Simulation summary

Ga3N2P (space group No. 146)
functional: BLYP
theoretical direct band gap: 0.201 eV

ordered Rb2K0.5Na0.5As (space group No. 187)
functional: HSE06
theoretical direct band gap: 0.577 eV

NaAg2YCl6 (space group No. 146)
functional: PBEsol
theoretical direct band gap: 2.560 eV

wurtzite-derived beryllium silicon nitride, under uniaxial strain of -2.4% in the [010] direction, other dimensions fixed
functional: HSE06@PBE
theoretical direct band gap: 6.626 eV

CdHfN2 (space group P3m1), on the lattice of ZnHfN2
functional: PBEsol
theoretical direct band gap: 1.891 eV

CaLi4P2 (space group No. 166)
functional: HSE06
theoretical direct band gap: 2.815 eV
median photon energy hν for optical transitions: 4.962 eV

Ruddlesden–Popper K3Cd2F7
functional: LDA (VWN)
theoretical direct band gap: 4.248 eV

Pb2GeCl6 (space group No. 166)
functional: DD-RSH-CAM
theoretical direct band gap: 4.534 eV